First-principles data

crystal & space group & case & experiment & method & remark & result \\
\hline
interstitial O in amorphous Ga-Zn oxide (Ga:Zn = 1:1) & - & at a site where it rests at charge 0 as a peroxide ion, with O bonded to Zn at 1.99 Å, Ga at 2.01 Å, and O bonded to Ga at 1.89 Å & - & HISS & a learned potential made the glass; not checked against measurements, and a related check on crystals missed; one site in one model; includes a lasting rearrangement of the glass & charge-state transition level (0/2-) under the CBM 1.67 eV; charge-state transition level (0/2-) referenced to the VBM 2.19 eV \\
gaseous Mo(OAc)3 & - & name: tris(acetato)molybdenum & - & PBE0-D3(BJ)//ωB97X-D3(BJ) & not checked against measurements & vertical ionization energy 7.99 eV; adiabatic ionisation energy 7.12 eV; adiabatic EA 0.73 eV; vertical detachment energy of the anion 2.92 eV \\
LaPt2B & P6222 & r2SCAN structure & - & LAK & - & ballistic-limit conductance per cross-sectional area, current crossing the (0001) plane 0.295 ×10¹⁵ S/m²; ballistic-limit conductance per cross-sectional area, current crossing the (10$\bar{1}$0) plane 0.224 ×10¹⁵ S/m²; ballistic-limit conductance per cross-sectional area, current crossing the (11$\bar{2}$0) plane 0.226 ×10¹⁵ S/m²; ballistic-limit conductance per cross-sectional area, current crossing the (10$\bar{1}$1) plane 0.251 ×10¹⁵ S/m² \\
Cu(111) surface step *Cu(acac)2 → *Cu(CH$_3$C(O)CHC(CH$_2$)O)(acac) + *H & - & acac: acetylacetonate & - & optB88-vdW//rev-vdW-DF2 & the same calculation in rev-vdW-DF2 missed its lab check & energy barrier for the surface reaction from the adsorbed initial state 1.21 eV; E$_{TS}$ relative to the gas-phase reactant -0.59 eV \\
stack of 5 WS$_2$ monolayers arranged as AbA CaC AcA CbC BcB & - & sites lettered from the bottom, anions in capitals & - & HSE06-D3(BJ) on r²SCAN+rVV10 geometries & not checked against measurements & potential step ΔV (upper minus lower vacuum) -1.2 mV; out-of-plane dipole moment per unit area P_2D (positive upward) -0.011 pC/m \\
amorphous ternary oxide containing indium and zinc in a mole ratio of 1 to 2 & - & In atom (bonded to 6 O; 3.81 Å from the defect) at an O vacancy (charge 0; the missing O was bonded to 1 In and 3 Zn; nearest metals In at 1.3 Å, Zn at 1.7 Å, Zn at 2.4 Å, Zn at 2.6 Å and Zn at 3.5 Å) & - & r2SCAN & not checked against measurements; a learned potential made the glass; with the core hole its sign may differ & In 1s BE shift (initial state only) vs. mean In BE of the defect-free film 0.13 eV; change in the atom's initial-state In 1s binding energy on introducing the defect 0.13 eV \\
amorphous mixed oxide of indium, gallium and zinc in the atomic proportions 1:1:2 & - & O atom (bonded to 2 In, 1 Ga and 1 Zn; 2.78 Å from the defect) at an O vacancy holding one H (charge +1; as H on metal; the missing O was bonded to 1 In, 1 Ga and 2 Zn; nearest metals Zn at 1.6 Å, In at 2.0 Å, Ga at 2.5 Å, Zn at 3.1 Å and Zn at 3.3 Å) & - & HSE06 on r²SCAN geometries & such values missed their lab check; a learned potential made the glass; includes a lasting rearrangement of the glass & ¹⁷O quadrupole coupling C_Q (eQV_zz/h) 3.90 MHz \\
gas-phase reaction W(CO)5(NH3) → W(CO)5 + NH3 & - & - & - & ωB97M-V//PBE0-D3(BJ) & this method missed its lab check & reaction enthalpy for bond cleavage at 298 K 134.4 kJ mol⁻¹; G(products) − G(reactants) at 298 K and 1 bar 92 kJ mol⁻¹; G(products) − G(reactants) at 500 K and 1 bar 62 kJ mol⁻¹; G(products) − G(reactants) at 700 K and 1 bar 32 kJ mol⁻¹ \\
polar Pca2₁ orthorhombic ZrO$_2$ & - & (011) film at +3% biaxial strain & - & LDA & not checked against measurements & a 5.370 Å; lattice constant b 5.023 Å; c-axis length 5.057 Å \\
aqueous-phase scission of the germanium–oxygen bond in GeF$_3$-OGe(OH)$_3$ (a molecular model for GeO$_2$) by H$_3$PO$_4$ & - & 3 further explicit waters, etchant at 1 mol/L, associative path & - & LC-ωPBE-D3(BJ)/SMD//B3LYP-D4 & this method missed its lab check; no saddle was found, so a constrained structure stands in for it; in ωB97M-V/SMD it lies below a neighboring minimum, so is no barrier from that side & free energy of TS1 (Ge–O formation with H transfer) relative to the isolated reactants at 25 °C 16.2 kJ mol⁻¹ \\
the aqueous conversion of [Ti(C6H5O7)(OH)3]²⁻ (distorted octahedral, singlet, ligand bound by 1 alcohol O and 2 carboxyl O, protonated at carboxyl O) to [Ti(C6H4O7)(OH)2(H2O)]²⁻ (octahedral, singlet, ligand bound by 1 alcohol O and 2 carboxyl O) & - & balanced by liquid water; ligand, in any protonation state: citrate & - & PBE0-D3(BJ)/SMD//B3LYP-D4 with no outer waters & not checked against measurements & standard Gibbs energy change at 25 °C 22.1 kJ mol⁻¹ \\
dissociative electron attachment to gas-phase TaCl$_4$(NC$_4$H$_8$) yielding Cl⁻ and TaCl$_3$(NC$_4$H$_8$) & - & ligand: pyrrolidino & - & B2GP-PLYP-D3(BJ)//ωB97X-D3(BJ) & not checked against measurements & thermochemical threshold at 0 K 0.52 eV \\
aqueous-phase scission of the indium–arsenic bond in In(OH)$_2$(H$_2$O)-AsH$_2$ (a molecular model for InAs) by HBr & - & 3 further explicit waters, etchant at 1 mol/L, its parts already together, a path on which the metal first binds the new group & - & DLPNO-CCSD(T)/CBS//B3LYP-D4 plus ωB97M-V/SMD solvation & this method missed its lab check; includes the metal's uptake of water; the metal may hold too few waters & free energy of the pre-reaction complex with respect to the isolated reactants at 25 °C -52.0 kJ mol⁻¹; Gibbs free energy of the first transition state (In-Br bond formation) relative to the separated reactants at 25 °C -33.6 kJ mol⁻¹; relative Gibbs energy of intermediate 1 (bond intact, new group other than H2O on the metal center, 25 °C, separated reactants = 0) -77.4 kJ mol⁻¹; free energy of the second transition state (3 hydrogen transfers) with respect to the isolated reactants at 25 °C 31.2 kJ mol⁻¹; Gibbs free energy of the second intermediate (bond intact, new non-water ligand on the metal) relative to the separated reactants at 25 °C -15.7 kJ mol⁻¹; free energy of the third transition state (In-As bond breaking) with respect to the isolated reactants at 25 °C -8.5 kJ mol⁻¹ \\
clean (100) surface of TiN & - & HfCl4 adsorbed on a full inhibitor layer of ethanol (bound by EtOH → C2H5O* + ½ H2; 6.7 per nm²), less one molecule per cell,, 1.78 nm² cell & - & r²SCAN+rVV10 & it binds more strongly between the inhibitors & closest approach of the molecule's Cl to any inhibitor H atom 2.79 Å; precursor Hf height above the top non-hydrogen atom of the undisturbed layer 1.9 Å; adsorbate net charge from Bader analysis 0.01 e \\
Co(0001) (clean surface) & - & surface Co atom (bonded to 9 Co, and to Cl of the adsorbate; level with the adsorbate-free surface's top heavy atom; one of 3 alike) beside the adsorbed product of the step HfCl4 → HfCl3* + Cl*, coverage 1.19 per nm² & - & r²SCAN+rVV10 & the product may have lower forms & minimum Co–Co bond length 2.39 Å; longest Co-Co bond distance 2.53 Å; bond length between surface Co and adsorbate Cl 2.31 Å \\
β-Ga$_2$O$_3$ & C2/m, #12 & O–S complex (O$_\text{i}$–S$_\text{O}$), charge 0, on the O site with 3 Ga at 1.84 to 1.94 Å, atom: O with 1 S at 1.55 Å and 2 Ga at 1.97 Å, part of the defect & - & HSE06 ΔSCF on r²SCAN geometries & such values missed their lab check & O 1s core-level shift with respect to the site-averaged pristine bulk value 0.67 eV \\
wurtzite GaN & P63mc & Si on N's site, charge 0, spin 1/2, about C1 symmetry, nucleus: Ga with 3 N at 1.95 Å and 1 Si at 2.22 Å, 2.22 Å from the atom with the most spin & - & HSE06 & the isotropic part lacks core polarization & A$_{iso}$(⁶⁹Ga) -59.9 MHz; ⁶⁹Ga anisotropic hyperfine parameter b (A∥ = a + 2b) -2.03 MHz \\
orthorhombic MgAlSi & Pnma, #62 & r2SCAN structure, axes b < a < c & - & r2SCAN & - & ρλ along the a axis at constant λ 38.6 ×10⁻¹⁶ Ω m²; ρλ along the b axis at constant λ 10.0 ×10⁻¹⁶ Ω m²; product of bulk resistivity and electron mean free path for current along c, with constant mean free path 12.9 ×10⁻¹⁶ Ω m²; ρ×λ figure of merit (constant mean free path, from the isotropic average of the conductivity tensor) 14.8 ×10⁻¹⁶ Ω m² \\
silicon (amorphous, hydrogenated, 10 at.% H, cell formula H$_{12}$Si$_{108}$) & - & reaction Si-Si + H2O → Si-OH + H-Si of one molecule with one Si-Si bond, mean over 3 typical bonds & - & PBE0-D3(BJ) on r²SCAN+rVV10 geometries & the same calculation in r2SCAN+rVV10 missed its lab check on reaction energies; a learned potential made the glass; some cells of the glass have a lower form; many such bonds gave no path & ΔE$_{rxn}$ (vs. free molecule + empty glass, negative = favourable) 0.76 eV \\
HCl(ads) on surface-fluorinated α-phase Al$_2$O$_3$(0001) with 15.3 bridging F per 100 Å² & - & coverage 0.73 per nm², intact & - & RPA@PBEsol//r²SCAN+rVV10 & not checked against measurements & E$_{ad}$ (negative values indicate attraction to the surface) -0.09 eV \\
C$_{10}$H$_{14}$N$_2$O$_8$²⁻(aq) & - & singlet, protonated at amine N ×2; ligand, in any protonation state: ethylenediaminetetraacetate & - & ωB97M-V/SMD//B3LYP-D4 with 12 explicit outer waters & - & mean sum of IAO partial charges on the outer water molecules -0.78 e \\
Gd-doped wurtzite GaN with Gd on 50% of cation sites & - & stress-free, one quasi-random Ga24Gd24N48 cell, single domain & - & r²SCAN+rVV10 & - & clamped-ion term e33^(0) -0.71 C/m²; internal-strain contribution to the piezoelectric constant e33 2.91 C/m²; clamped-ion component C33 of the elastic tensor 298 GPa \\
low-density amorphous InGaZnO$_4$ (5.24 g/cm³) & - & O atom (bonded to 2 In and 2 Zn; 3.57 Å from the defect) at an O vacancy (charge 0; the missing O was bonded to 1 In, 1 Ga and 1 Zn; nearest metals Zn at 1.7 Å, In at 1.7 Å, Ga at 2.8 Å, In at 3.1 Å and Ga at 3.3 Å) & - & LAK on r²SCAN geometries & such values missed their lab check; a learned potential made the glass & ¹⁷O quadrupole coupling C_Q (eQV_zz/h) 3.05 MHz \\
acetic acid adsorbed on amorphous SiO2 with 2.1 OSiMe3 and 2.1 OH per nm² & - & coverage 0.69 per nm², intact & - & HSE06-D3//r²SCAN+rVV10 & not checked against measurements; one small patch, and a learned potential made the glass; the surface is metastable, as it has a lower form; at best metastable, as a reacted form is lower in r2SCAN+rVV10 & E$_{ad}$ (negative values indicate attraction to the surface) -0.74 eV \\
solid Pd(acac)2 & - & molecular crystal, space group P21/c, 2 formula units per primitive cell & - & rev-vdW-DF2 & this method missed its lab check on differences between like compounds; melting and decomposition are ignored; this method overstates metal-organics' vapor pressures, on average over tenfold; this functional's sublimation energies depend on the pseudopotentials & log10 VP (Pa, 25 °C) -3.9; log10 VP (Pa, 100 °C) 0.4; log10 VP (Pa, 150 °C) 2.3; log10 VP (Pa, 200 °C) 3.8; equilibrium sublimation temperature at p = 1 Torr 418 K \\
a-SiCN:H with 39 at.% H (modeled as Si$_{36}$N$_{22}$C$_{28}$H$_{54}$) & - & reaction Si-C + H2 → Si-H + H-C of one molecule with one Si-C bond, at one 1.92 Å bond picked as typical, with the attacked Si bonded to 2 N and 2 C, and the leaving C to 4 Si at angles of 98°, 106° and 108° to the bond, with the molecule beside it, before it reacts & - & r²SCAN+rVV10 & the glass is a bond-switching model & Bader effective charge of the Si being attacked 2.90 e; net Bader charge on the departing C -2.71 e; net Bader charge on the reacting molecule's attacking H 0.01 e; Bader charge q(H) of the transferred atom -0.02 e \\
clean Si(001)-(2×1) & - & reaction SiH3CH3(g) → SiH2CH3* + H* (dissociative adsorption; SiH2CH3 goes to the Ge atom and H to the Si atom) at neighbouring atoms of two dimers in one row (bare Si and bare Ge), 2.36 nm² cell & - & transition-state theory on RPBE//r²SCAN+rVV10 & r2SCAN+rVV10 missed its lab check on barriers; a state with two lone dangling bonds may have a lower, spin-polarized form & lg(r/s⁻¹) per free surface site, gas → TS, 1 Torr, 400 °C -2.9; lg(r/s⁻¹) per free surface site, gas → TS, 1 Torr, 600 °C -1.8; lg(r/s⁻¹) per free surface site, gas → TS, 1 Torr, 800 °C -1.0; lg(r/s⁻¹) per free surface site, gas → TS, 1 Torr, 1000 °C -0.4 \\
Si vacancy with added 2 H near the interface of SiO2 on 4H-SiC(11-20) & - & 2.3 Å into the 4H-SiC from interface 1 & - & HSE06 & one site in one model; the defect moves or rebonds away from this site; not checked against measurements & binding energy (positive if bound) relative to 2 separate atoms of interstitial H 6.8 Å into the 4H-SiC (Fermi level at mid-gap of 4H-SiC) 6.50 eV \\
monolayer MoS$_2$ with 8.6 S per nm² replaced by Cl & - & removal of one surface atom as SCl2(g), 1.40 nm² cell & - & RPBE//r²SCAN+rVV10 & not checked against measurements; a rebuilt layer, which a real surface needn't reach; an upper bound; its electronic state is in doubt & minimum removal energy over the sites sampled, any ligands coming from the surface 5.19 eV \\
decomposition of the ZnCl adsorbate to Zn and Cl adatoms on molybdenum (110) & - & - & - & rev-vdW-DF2 & this method missed its lab check & energy barrier for the surface reaction from the adsorbed initial state 0.07 eV \\
hexagonal NbSi$_2$ & P6$_4$22, #181 & (10$\bar{1}$2) facet, outer planes as cut: Si/NbSi/Nb/NbSi at depths of 0.0/0.4/0.8/1.3 Å & NbSi2 (P6222): work function 4.2 eV & rev-vdW-DF2 & not checked against measurements & E$_{vac}$ − E$_F$ 4.40 eV \\
gas-phase DEA pathway of Pt(CO)$_2$(NH$_3$) with Pt(CO)$_2$⁻ as the ionic fragment and NH$_3$ as the neutral fragment & - & - & - & PBE0-D3(BJ)//ωB97X-D3(BJ) & not checked against measurements & thermochemical threshold at 0 K -0.55 eV \\